Computed values

Calculations on CN on S's site in free-standing monolayer 2H-WS2 with r2SCAN+rVV10 + SOC (remark: such values missed their lab check) yield an E(+1/0) - E_VBM of 0.32 eV, an E_CBM - E(+1/0) of 1.40 eV, a (+1/0) charge transition level relative to the vacuum level of -5.41 eV, an E(0/−1) - E_VBM of 1.44 eV, an E_CBM - E(0/−1) of 0.27 eV and a (0/-1) charge transition level relative to the vacuum level of -4.28 eV. Calculations on Al(OH)2(H2O)–SbH2 + H3O⁺(aq) (Al–Sb acid hydrolysis, AlSb cluster model) (3 extra explicit H2O, [etchant] = 1 M, hydrolysis pathway) with ωB97M-V/SMD//B3LYP-D4 (remark: this method missed its lab check; the metal has fewer neighbors than in many solids, so may react far more easily than its film; the metal may hold too few waters; ωB97M-V's barriers on metals are below measured ones) yield an overall free-energy barrier ΔG‡ (25 °C, largest climb from the reactants or any earlier minimum) of 34.7 kJ mol⁻¹ and a log10 k (Eyring, per bond, k in s⁻¹, 25 °C, 1 M etchant) of 6.7. Calculations on the reaction OctPO3H2 → C8H18O3P* + H* (by O-H scission, opening one of the surface's Si-O bonds; OctPO3H2 = octylphosphonic acid) on methyl-functionalized amorphous SiO2 (model of SiOCH) with 2.8 Si-CH3/nm² and 1.4 OH/nm² (A = 2.90 nm², P = 10 Pa) with transition-state theory on rev-vdW-DF2//r2SCAN+rVV10 (remark: this method missed its lab check on sticking probabilities; one patch of a glass that a learned potential made; the product can fall back, so it assumes a further step that takes 1 s; the slab may have a lower form; with estimated vibrations) yield a lg(r_net / s⁻¹) per site, competing pathways excluded, T = 150 °C of -16.6, a lg(r_net / s⁻¹) per site, competing pathways excluded, T = 250 °C of -16.9, a lg(r_net / s⁻¹) per site, competing pathways excluded, T = 350 °C of -17.1 and a lg(r_net / s⁻¹) per site, competing pathways excluded, T = 450 °C of -17.3. With ωB97M-V//r2SCAN+rVV10, we obtain for NF3 adsorbed on hydroxylated monoclinic HfO2(-111), with 2.3 terminal OH, 2.3 bridging OH and 2.3 H2O per nm² (coverage 0.76 per nm², reacted: split into NOF (with O from the surface, unbound) and 2 × F (on Hf), 2 F-N bonds opened) (remark: not checked against measurements; other products may be lower) an adsorption energy of the reacted state relative to the gas-phase molecule (negative if exothermic) of -4.90 eV. Calculations on the gas-phase ion-pair formation e⁻ + RuMeF → RuF⁺ + CH3⁻ + e⁻ with r2SCAN-D4//ωB97X-D3(BJ) (remark: not checked against measurements) yield a thermochemical reaction threshold ΔE(0 K) of 10.84 eV. With ωB97M-V/C-PCM//B3LYP-D4, we obtain for the aqueous Si-Si bond oxidation reaction Si(OH)3-SiH3 + H2O2 (cluster model of silicon) (3 additional explicit water molecules, 1 M etchant, stepwise oxidation) (remark: this method missed its lab check) a G_rel of the reactant complex (RC) at 25 °C, with the infinitely separated reactants set to zero of 17.0 kJ mol⁻¹, a relative free energy ΔG of the adduct IM1 at 25 °C (separated reactants taken as zero) of 73.9 kJ mol⁻¹, a G_rel of intermediate 2 (adduct, 25 °C, reference: reactants at infinite separation) of 54.4 kJ mol⁻¹, a Gibbs energy of the third transition state relative to the separated reactants (Si-O forms, Si-Si breaks, O-O breaks and 2 H transfers, 25 °C) of 99.8 kJ/mol and a relative free energy of the product complex (PC) at 25 °C, with the sum of the isolated reactants set to zero of -541.3 kJ mol⁻¹. Calculations on 1/2[1-10](111) slip in nickel silicide NiSi2 (Fm-3m, no. 225) (slip between the closely spaced atomic planes, d = 0.78 Å) with PBEsol on r2SCAN geometries (remark: not checked against measurements) yield an unstable stacking fault energy γ_usf with relaxation only normal to the slip plane of 2332 mJ/m². With r2SCAN + a Boltzmann size-effect model, we obtain for the lutetium silicide LuSi (Cmcm, no. 63) ((001) surface orientation, in-plane transport direction orthogonal to [100], no grain boundaries, purely diffuse surface scattering) (remark: not checked against measurements; its bulk resistivity comes from a calculation that missed its lab check) a thin-film resistivity at 295 K and 5 nm thickness of 90.9 μΩ cm, a thin-film resistivity at 295 K and 10 nm thickness of 60.7 μΩ cm and a thin-film resistivity at 295 K and 20 nm thickness of 44.9 μΩ cm. Calculations on the CoSi2/ZnO/CoSi2 stack in short circuit ((0001)-oriented wurtzite film, Si-terminated (111) electrodes) (monodomain film of 8 cation layers, CoSi2 in the fluorite structure strained to match it, abrupt interfaces) with r2SCAN+rVV10 (remark: the same calculation in HSE06 missed its lab check; an electrode reconstructed; carriers spilled into the film in r2SCAN+rVV10, so barriers and fields reflect a pinned band edge, not the interface) yield an electron Schottky barrier height with polarization pointing away from the interface of -1.10 eV, an electron Schottky barrier height with polarization pointing toward the interface of -0.19 eV, a hole barrier Φ_h at the interface with negative bound polarization charge of 2.28 eV and a hole barrier height for polarization directed toward the interface of 1.37 eV. Calculations on gaseous ZrCpF2 (name: (cyclopentadienyl)difluorozirconium) with ωB97X-D3(BJ) yield a shortest distance from the central zirconium atom to a ligand carbon atom of 2.460 Å, a maximum Zr–C distance (central atom to ligand) of 2.507 Å, a r(Zr-F) (center to ligand) of 1.936 Å, a Cnt–Zr–F angle (Cnt = cyclopentadienyl centroid) of 121 degrees and a θ_F-Zr-F of 117 degrees. Calculations on the surface reaction Ti(N(CH3)2)(NH)(ads) + H(ads) → Ti(NH)(ads) + HN(CH3)2(ads) on N/Ti-terminated TiN(100) with r2SCAN+rVV10//rev-vdW-DF2 (remark: this method puts whole depositions too far uphill) yield a reaction energy E_rxn, non-interacting separate adsorbates of 1.23 eV. With RPBE, we obtain for a Si dangling bond backed by two C and one N near the nitrided SiO2/4H-SiC(11-20) interface (0.6 Å into the 4H-SiC from interface 1, total charge 0, reaction: Si• + HF → Si-F + H) (remark: one path at one site in one model; the products have a lower arrangement; not checked against measurements) a ΔE_FS vs. DB⁰ + HF(g) of 0.21 eV. With PBEsol, we obtain for rutile TiO2 codoped with 1 Pb_Ti and 2 Ta_Ti per 8 f.u. (lowest-energy configuration in the search, zero-stress geometry, symmetry Cm, a ≤ b along the parent rutile axes) (remark: not checked against measurements; the cell is polar, so this may be a frozen ferroelectric's response; undoped rutile TiO2 comes out much too soft; includes local shifts around the defects) an ionic polarisation (point-charge model, formal valences) of 18.8 μC cm⁻². Calculations on the etch reaction Rh(s) + 2 HCOOH(g) → Rh(HCOO)2(g) + H2(g) of bulk Rh (Fm-3m) with RPBE//r2SCAN+rVV10 (remark: only r2SCAN+rVV10 has a lab check's verdict) yield an overall reaction energy per atom removed of 2.78 eV. With CCSD(T)//ωB97X-D3(BJ), we obtain for the gas-phase conversion of Ti(CH3)Cl3 to TiCl4 via protonolysis by HCl with release of CH4 (remark: the same calculation in ωB97M-V missed its lab check on transition metals' reaction enthalpies) a Δ_rH(298 K) of -156.3 kJ mol⁻¹. With r2SCAN, we obtain for Mg-substituted ZnO in the rocksalt structure (Mg cation-site fraction 50%) (zero stress, one Zn24Mg24O48 special quasirandom structure (SQS)) (remark: the same calculation in r2SCAN+rVV10 missed its lab check) a relative energy with respect to the wurtzite phase of -6.8 meV per formula unit. Calculations on substitutional Sb on Si sites at the (101) twin boundary of MnP-type NiSi (Si substitutional site, 2.6 Å off the boundary plane, 1 solute/1.01 nm²) with r2SCAN (remark: not checked against measurements) yield a segregation energy relative to a substitutional site in bulk NiSi (negative = favorable segregation) of 0.03 eV. Calculations on the oxygen-hafnium pair (O(i)–Hf(In)) in indium gallium zinc oxide InGaZnO4 (P2/m, no. 10) (Ga and Zn ordered in rows, charge -1, on the O site with 1 Zn at 1.98 Å and 3 In at 2.15 to 2.17 Å and the In site with 6 O at 2.15 to 2.21 Å, atom: Zn with 6 O at 2.02 to 2.45 Å, 1.9 Å from the defect) with HSE06 ΔSCF on r2SCAN geometries (remark: such values missed their lab check, which had only other elements) yield a binding-energy shift of the Zn 2p photoemission peak from its position in the defect-free material of -0.63 eV. With PBEsol, we obtain for vacancies created by randomly removing Rh atoms in Rh-Al compound RhAl (Pm-3m, no. 221) (Rh-site fraction 24%, overall site fraction 11.8/100) a typical Rh–Rh nearest-neighbor distance of 2.90 Å, a typical shortest Rh–Al distance for each Rh atom of 2.52 Å and a typical Al–Al nearest-neighbor distance of 2.85 Å. With r2SCAN+rVV10, we obtain for B-doped layered hexagonal GaN (16.7% of cation sites, layers held flat) (pinned to the wurtzite polymorph's (0001) surface mesh, biaxial in-plane strain of -2%, cation disorder from a single Ga40B8N48 SQS) (remark: not checked against measurements) an a-axis lattice parameter of 3.009 Å and a c of 5.716 Å. Calculations on Si-O bond breaking by HF2⁻(aq) in SiO2 modeled as a SiF3-OSi(OSiH3)3 cluster (associative pathway, 3 additional explicit waters, etchant concentration 1 mol/L) with r2SCAN-D4/SMD//B3LYP-D4 (remark: this method missed its lab check; no saddle was found, so a constrained structure stands in for it) yield a first transition-state free energy referenced to the reactants at infinite separation (silicon–fluorine bond formation, 25 °C) of 19.8 kJ mol⁻¹ and a Gibbs free energy change at 25 °C on going from the separated reactants to transition state 4 (breaking of the Si-O bond) of -29.0 kJ mol⁻¹. With ωB97M-V//ωB97X-D3(BJ), we obtain for the gas-phase dissociation Si(OMe)3⁺ → Si(OMe)2⁺ + OCH3 (remark: not checked against measurements) a dissociation energy at 0 K of 5.25 eV. Calculations on HfCl4 adsorbed on a full inhibitor layer of trichloro(propyl)silane (bound by Si(nPr)Cl3 → SiC3H7Cl* + 2 Cl*; 1.3 per nm²) on clean Ru(0001) surface (1.57 nm² supercell) with rev-vdW-DF2//r2SCAN+rVV10 (remark: not checked against measurements; the inhibitors move aside, over an unknown barrier) yield a molecular E_ads, negative for exothermic adsorption of -1.99 eV. Calculations on gaseous GeFI (name: fluoroiodogermylene) with ωB97M-V without VV10//ωB97X-D3(BJ) (remark: not checked against measurements) yield a mean static electronic polarizability volume α′ of 10.1 Å³.